At the r²SCAN level, column-ordered Sc-substituted AlN (33.3% of cations, whole columns along c) in the layered hexagonal structure with the buckling fixed at zero (no external stress, supercell composition Al32Sc16N48) (remark: not checked against measurements) shows a relative energy with respect to the wurtzite phase of 119.1 meV per formula unit. According to r²SCAN+rVV10, AlN in the flat-layer P6_3/mmc-type hexagonal structure (planarity imposed), with Mg on 16.7% and Ta on 8.33% of cation sites (unstressed, disorder represented by a single Al36Mg8Ta4N48 quasirandom cell) (remark: not checked against measurements) has a relative energy with respect to the wurtzite phase of 121.9 meV per formula unit. At the r²SCAN+rVV10 level, layered hexagonal (held flat) GaN with Y on 41.7% of the cation sites (stress-free, one quasi-random Ga28Y20N48 cell) (remark: not checked against measurements) shows a relative energy with respect to the wurtzite phase of 178.6 meV per formula unit. At the HSE06 on r²SCAN+rVV10 geometries level, rock-salt GaN with 6.25% Zr substitution and 2.08% compensating cation vacancies (both per cation site) (unstressed, disorder represented by a single Ga44Zr3N48 quasirandom cell) (remark: the same calculation in r2SCAN+rVV10 missed its lab check) shows a relative energy with respect to the wurtzite phase of 779.9 meV per formula unit. At the PBEsol level, zinc blende AlN with In on 8.33% of the cation sites (stress-free, one quasi-random Al44In4N48 cell) (remark: not checked against measurements) shows a relative energy with respect to the wurtzite phase of 44.6 meV per formula unit. According to r²SCAN, zincblende Al0.67Sc0.33N with 6.25% Ti and 2.08% charge-compensating vacancies on the cation sublattice (unstressed, disorder represented by a single Al28Sc16Ti3N48 quasirandom cell) (remark: not checked against measurements) has a relative energy with respect to the wurtzite phase of 120.2 meV per formula unit. According to r²SCAN+rVV10, AlN in the flat-layer P6_3/mmc-type hexagonal structure (planarity imposed), with Mg on 12.5% and Hf on 12.5% of cation sites (unstressed, disorder represented by a single Al36Mg6Hf6N48 quasirandom cell) (remark: not checked against measurements) has a relative energy with respect to the wurtzite phase of 110.6 meV per formula unit. According to r²SCAN, layered hexagonal (held flat) AlN with Ca on 8.33% of the cation sites and Ta on 4.17% of the cation sites (stress-free, one quasi-random Al42Ca4Ta2N48 cell) (remark: not checked against measurements) has a relative energy with respect to the wurtzite phase of 196.9 meV per formula unit. According to r²SCAN, cubic zinc-blende Ga0.75Sc0.25N with 4.17% of the cations substituted by Gd (unstressed, disorder represented by a single Ga34Sc12Gd2N48 quasirandom cell) (remark: not checked against measurements) has a relative energy with respect to the wurtzite phase of 63.6 meV per formula unit. At the PBEsol level, Al0.67Sc0.33N:Ca,O (layered hexagonal, planarity enforced, Ca = 4.17% of cations, O = 4.17% of anions) (unstressed, disorder represented by a single Al30Sc16Ca2N46O2 quasirandom cell) (remark: not checked against measurements) shows a relative energy with respect to the wurtzite phase of 54.4 meV per formula unit. At the PBEsol level, cubic zinc-blende Al0.67Sc0.33N with 4.17% of the cations substituted by Gd (unstressed, disorder represented by a single Al30Sc16Gd2N48 quasirandom cell) (remark: not checked against measurements) shows a relative energy with respect to the wurtzite phase of 117.2 meV per formula unit. According to LDA, sphalerite-structure AlN:(Ca,Ti) with 8.33 at.% Ca and 8.33 at.% Ti relative to all cations (unstressed, disorder represented by a single Al40Ca4Ti4N48 quasirandom cell) (remark: not checked against measurements) has a relative energy with respect to the wurtzite phase of 49.3 meV per formula unit. According to LDA, GaN in the flat-layer P6_3/mmc-type hexagonal structure (planarity imposed), with Zn on 4.17% and Si on 4.17% of cation sites (unstressed, disorder represented by a single Ga44Zn2Si2N48 quasirandom cell) (remark: not checked against measurements) has a relative energy with respect to the wurtzite phase of 478.7 meV per formula unit. At the r²SCAN level, GaN in the flat-layer P6_3/mmc-type hexagonal structure (planarity imposed), with Ca on 4.17% and Ti on 4.17% of cation sites (unstressed, disorder represented by a single Ga44Ca2Ti2N48 quasirandom cell) (remark: not checked against measurements) shows a relative energy with respect to the wurtzite phase of 428.8 meV per formula unit. At the PBEsol level, layered hexagonal (held flat) GaN with Mg on 25% of the cation sites and Si on 25% of the cation sites (stress-free, one quasi-random Ga24Mg12Si12N48 cell) (remark: not checked against measurements) shows a relative energy with respect to the wurtzite phase of 371.1 meV per formula unit. According to r²SCAN, Al0.67Sc0.33N:Be,O (rock salt, Be cation fraction 4.17%, O anion fraction 4.17%) (unstressed, disorder represented by a single Al30Sc16Be2N46O2 quasirandom cell) (remark: the same calculation in r2SCAN+rVV10 missed its lab check) has a relative energy with respect to the wurtzite phase of 159.0 meV per formula unit.